Computed values

PdIr2Nb3 (space group P4/mmm); r²SCAN; E_form: -0.50 eV per atom
CmTeCl (space group P4/nmm); r2SCAN+rVV10; E_form: -2.05 eV per atom